DFT results

formula	symmetry	system	theory	remark	result
heterogeneous reaction W(CO)6(gas) + 6 CH3OH(gas) → W(solid) + 12 HCHO(gas)	-	-	ωB97M-V with measured sublimation enthalpies	this method missed its lab check	change in enthalpy on reaction, ΔH, at 298 K 8.13 eV
zinc-blende gallium phosphide	-	Sn_P, charge +1, spin 1, about C3v symmetry, nucleus: P with 4 Ga at 2.34 to 2.38 Å, 3.88 Å from the atom with the most spin, mean of 6 alike	r²SCAN on HSE06 geometries	the ground state is unsure	net spin within the atom's Voronoi cell 0.070 electrons
titanium carbide (TiC)	Fm-3m	Ta_Ti	RPBE on r²SCAN geometries	not checked against measurements	heat of solution of tantalum (references: bulk Ta and bulk Ti) -0.15 eV
zirconium diboride (ZrB2)	P6/mmm	interstitial Au diffusion	RPBE on r²SCAN geometries	not checked against measurements; a lower path may be missing	barrier to migration parallel to the (001) plane 4.64 eV; upper bound on the barrier to 3D long-range migration, Em 4.95 eV; migration barrier for purely interstitial diffusion, without occupying a host lattice site 0.38 eV